Computed values

otherwise clean GaSb(110) surface, reaction PH3(g) + Cl* → PH2* + HCl(g) (exchange with a surface group; the molecule's H atom bonds to the surface group's Cl atom, and the rest of the molecule stays on the surface) at a surface Ga atom, neighbouring Sb atom carrying H, lateral cell area 1.58 nm² / r2SCAN+rVV10 (remark: the saddle may be that of another motion) / Bader charge of the reacting Ga atom at the transition state: 0.44 e / Bader charge of the reacting Cl atom at the transition state: -0.36 e / Bader charge of the reacting P atom at the transition state: 0.70 e / Bader charge of the reacting H atom at the transition state: 0.34 e